GeSb2S4 [R3m] by HSE06@PBE => theoretical gap between filled and empty levels 0.115 eV
TlGaGe2Te2 [R3m], sheet, 2 layers by PBE+D3(BJ) => cleavage energy 0.35 J/m²